First-principles data

formula & space group & system & functional & volume [Å³/atom] \\
\hline
Co3 Ga2 Mn3 & R-3m & +1.2% equibiaxial strain in (0001) & MACE-MPA-0 (machine-learned potential) & 13 \\